Simulation summary

We ran HSE06-D3(BJ)//r2SCAN+rVV10 on tricarbonyl(trimethylenemethane)ruthenium adsorbed on a full inhibitor layer of butanethiol (bound by BuSH + F* → C4H9S* + HF; 4.2 per nm²) on a-HfO2 with 6.7 F/nm² (1.19 nm² surface unit cell) (remark: not checked against measurements; one patch of a glass that a learned potential made; the slab has a lower form) and found that its molecular ΔE_ads (negative for binding) is -0.69 eV.
We ran r2SCAN+rVV10 on Mo(CO)6 adsorbed on a full inhibitor layer of isopropanol (bound by iPrOH → C3H7O* + ½ H2; 5.0 per nm²), less one molecule per cell, on bare TiN(100) (1.78 nm² cell) (remark: not checked against measurements) and found that its molecular ΔE_ads (negative for binding) is -0.42 eV.
When bis(acetylacetonato)dicarbonylruthenium adsorbed on a full inhibitor layer of aniline (bound by aniline → C6H6N* + ½ H2; 5.4 per nm²), less one molecule per cell, on clean Cu(111) (1.48 nm² surface unit cell) is calculated with optB88-vdW//r2SCAN+rVV10 (remark: not checked against measurements), the molecular ΔE_ads (negative for binding) is -0.78 eV.
When HfCl4 adsorbed on a full inhibitor layer of 1,3-diisopropylimidazol-2-ylidene (bound by IiPr → C9H15N2* + ½ H2; 1.9 per nm²) on clean Ru(0001) (1.57 nm² surface unit cell) is calculated with optB88-vdW//r2SCAN+rVV10 (remark: not checked against measurements), the molecular ΔE_ads (negative for binding) is -0.61 eV.
When (1-ethyl-1,4-cyclohexadiene)(ethylbenzene)ruthenium adsorbed on a-SiO2 surface terminated by 4.1 Si-CH3 nm⁻² (1.45 nm² surface unit cell) is calculated with optB88-vdW//r2SCAN+rVV10 (remark: not checked against measurements; one patch of a glass that a learned potential made; the slab may have a lower form), the molecular ΔE_ads (negative for binding) is -1.00 eV.
We ran r2SCAN+rVV10 on HfCl4 adsorbed on a full inhibitor layer of acetone (bound by acetone → C3H5O* + ½ H2; 4.7 per nm²), less one molecule per cell, on clean W(110) (1.48 nm² surface unit cell) (remark: not checked against measurements) and found that its molecular ΔE_ads (negative for binding) is -0.68 eV.